monoclinic potassium gold chloride (K5AuCl4) [No. 12] by PBEsol+D3 → theoretical largest energy gap near the Fermi level 3.376 eV, theoretical HOMO-LUMO gap 3.376 eV
cubic intermetallic NbFe2In [No. 225] by DFT-HSE06 (remark: doubtful: a missing or small moment may come from starting with too little spin, or none) → theoretical minimum direct energy gap 1.704 eV
rhombohedral I6 In1 Rb1 Tl1 Y1 [No. 146] by PET-MAD-S 1.6 (machine-learned potential) → shear modulus (VRH average) 1.71 GPa, E_Hill 4.86 GPa, elastic stiffness c11 13.42 GPa, elastic stiffness c12 11.95 GPa, elastic stiffness c13 8.58 GPa, elastic stiffness c33 9.98 GPa
orthorhombic As1 C1 Ti3 [No. 63] by PET-MAD-S 1.6 (machine-learned potential) → formation enthalpy -1.0 eV atom⁻¹
cubic intermetallic Fe3Pt [No. 223], neutral vacant Pt site, calculated in a cell of 32 atoms by DFT-r2SCAN → density of states N(E) averaged over approximately EF ± 0.4 eV 0.606 states/eV per atom, near-EF spin polarization -55.48 %, cell spin magnetic moment 73.48 Bohr magnetons, largest local spin magnetic moment μ_spin 3.077 Bohr magnetons
GaAl3P4 [Pmm2], Zn substituting for Al (site 1 of 2), 1 in 12 by DFT (LDA) → theoretical largest energy gap near the Fermi level 1.429 eV, theoretical HOMO-LUMO gap 0.000 eV
orthorhombic magnesium zinc tungsten nitride (MgZnW2N4) [No. 44] by DFT-PBEsol → electron effective mass 0.60 mₑ
BaZn6Si2 [P4/mmm], Hg substituting for Zn (12-fold site), 1 in 24 by optPBE-vdW (remark: doubtful: it includes the strain energy of another functional's geometry) → energy of substitution 0.2 eV